Computed values

Calculations on the In$_{\mathrm{Sn}}$ defect in Rh$_{2}$SnY (P6$_{3}$/mmc) (substituted fraction x = 1/8) with r2SCAN yield a substitution energy of 0.47 eV.
With r2SCAN+D3(BJ), we obtain for Te substituting for Li in ferroelectric LiNbO3 (R3c) (1 in 8) (remark: doubtful: it includes the strain energy of another functional's geometry) a substitution energy of 8.75 eV.
With PBEsol, we obtain for the H$_{\mathrm{O}}$ defect in Gd$_{2}$O$_{3}$ (gadolinium(III) oxide) (Ia$\bar{3}$) (substituted fraction x = 1/24) a substitution energy of 5.38 eV.
Calculations on the Ni$_{\mathrm{Fe}}$ defect in CoFe (P$\bar{6}$m2) (substituted fraction x = 1/18) with r2SCAN+rVV10 yield a substitution energy of -0.56 eV.
With HSE06, we obtain for Ir substituting for Co in NbCo4Cu (F-43m) (1 in 16) (remark: doubtful: the cell isn't fully relaxed) a substitution energy of -1.14 eV.
Calculations on the S$_{\mathrm{Se}}$ defect (site 1 of 2) in ordered AgGaSe$_{1.5}$Te$_{0.5}$ (C2) (substituted fraction x = 1/12) with LDA (remark: doubtful: it includes the strain energy of another functional's geometry) yield a substitution energy of -0.42 eV.
Calculations on Sb substituting for Zn in chalcopyrite ZnSiP2 (I-42d) (1 in 10) with r2SCAN+rVV10 (remark: doubtful: it includes the strain energy of another functional's geometry) yield a substitution energy of 3.91 eV.
Calculations on the Si$_{\mathrm{As}}$ defect (site 2 of 3) in AlAs$_{3}$In$_{5}$N$_{3}$ (Cm) (substituted fraction x = 1/9) with mBEEF (remark: doubtful: it includes the strain energy of another functional's geometry) yield a substitution energy of 1.69 eV.
Calculations on Fe substituting for Cu (site 2 of 2) in CaMg6Cu6 (C2/m) (1 in 12) with r2SCAN yield a substitution energy of 0.74 eV.
Calculations on the Zn$_{\mathrm{Cu}}$ defect in AuCu$_{2}$La$_{2}$ (P4/mbm) (substituted fraction x = 1/12) with r2SCAN+rVV10 (remark: doubtful: it includes the strain energy of another functional's geometry) yield a substitution energy of -0.06 eV.
With r2SCAN+D3(BJ), we obtain for the Na$_{\mathrm{Hf}}$ defect in OII-hafnium dioxide (substituted fraction x = 1/8) a substitution energy of 11.49 eV.
Calculations on Ge substituting for C in RbCrC2O6 (R-3) (1 in 8) with r2SCAN (remark: doubtful: two programs disagree under PBEsol) yield a substitution energy of 0.96 eV.